{"formula": "Sn₃Se₅S", "sg": "R3", "xc": "PET-OMAD-S+D3(BJ) (machine-learned potential)", "shear modulus (Hill average) [GPa]": 21.04, "Young's modulus (Hill average) [GPa]": 54.89, "elastic constant C11 [GPa]": 111.9, "elastic constant C12 [GPa]": 40.57, "elastic constant C13 [GPa]": 34.46, "elastic constant C33 [GPa]": 40.78}